First-principles data

compound	space group	case	theory	result
Na3LiS4	P-6m2	(11-20) surface, 10.8 Å film	vdW-DF	ionization energy 4.11 eV
TiGeO4 (010)	Cmmm, orthorhombic	d_slab = 12.9 Å	r²SCAN	mean nearest-neighbour distance 1.864 angstrom; distance between the top and bottom atomic planes of the slab 12.33 angstrom; shortest nearest-neighbor distance 1.797 angstrom